compound & space group & case & functional & result \\
\hline
CdNd & #221 & +2% biaxial strain in the (110) plane, other dimensions held & GGA-PBEsol & magnetic moment per atom 1.90 μB per atom \\
Ti$_{2}$ZrHfO$_{8}$ & #89 & - & HSE06 hybrid DFT & computed lowest direct bandgap 4.714 eV \\
CrMo$_{3}$N$_{4}$ & #164 & P3m1 order with 12% unlike pairs & r2SCAN meta-GGA & density of states within about 0.4 eV of the Fermi energy 0.553 states/eV per atom \\
VNbTi$_{2}$O$_{8}$ & #71 & -1.6% biaxial strain in the (010) plane & GGA-PBEsol & magnetic moment per atom 0.17 μB per atom \\
HfSnTe4 & Imma & - & r2SCAN meta-GGA & lowest Γ-point phonon frequency excluding acoustic modes (imaginary reported as negative) 19.13 1/cm \\
Ge$_{3}$Si$_{3}$N$_{8}$ & #6 & +1.5% biaxial strain in the (001) plane & r2SCAN meta-GGA & electron effective mass 0.35 m_0 \\
Cu$_{3}$Mn$_{2}$ & #12 & +3% biaxial strain in the (001) plane, other dimensions held & GGA-PBEsol & density of states within about 0.2 eV of the Fermi energy 0.714 states/eV per atom; spin polarisation in the vicinity of the Fermi level -40.92 %; highest spin magnetic moment among all atomic sites 3.278 Bohr magnetons; strain energy 16.42 meV/atom; average of the two in-plane principal stresses (tension taken as positive) 7.343 GPa \\
SiGeO$_{4}$ & #31 & - & MACE-MPA-0+D3(BJ) (machine-learned potential) & cell volume per atom 8.7 Å3/atom \\